Calculated properties

Ni-In compound Ni2In3 (No. 164), slab: large; RPBE; hydrogen adsorption energy calculated with the RPBE functional -0.22 eV
copper cadmium palladium sulfide (Cu3CdPd12S7) (No. 160), (10-11) facet; RPBE; hydrogen adsorption energy calculated with the RPBE functional -0.28 eV
nickel tin antimonide (Ni2SnSb) (No. 59); RPBE; hydrogen adsorption energy calculated with the RPBE functional -0.27 eV
Ag3Cd2ScSn12Te18 (No. 10), (101) facet; RPBE; hydrogen adsorption energy calculated with the RPBE functional 0.50 eV; *CO adsorption energy ΔE from RPBE -0.26 eV; RPBE adsorption energy difference ΔE_H − ΔE_CO 0.76 eV
copper aluminum telluride (Cu3Al2Te5) (No. 36), (010) facet; RPBE; hydrogen adsorption energy calculated with the RPBE functional 0.56 eV; *CO adsorption energy ΔE from RPBE -0.51 eV; RPBE adsorption energy difference ΔE_H − ΔE_CO 1.08 eV
Zr-Ni-Pd compound Zr2Ni3Pd3 (No. 156), (0001) facet, slab: large; RPBE; hydrogen adsorption energy calculated with the RPBE functional -0.46 eV; *CO adsorption energy ΔE from RPBE -0.97 eV; RPBE adsorption energy difference ΔE_H − ΔE_CO 0.50 eV
platinum telluride (PtTe2) (No. 164), (0001) facet; RPBE; hydrogen adsorption energy calculated with the RPBE functional 1.02 eV
CoNi2Bi2S2 (I212121), (101) surface; RPBE; hydrogen adsorption energy calculated with the RPBE functional -0.40 eV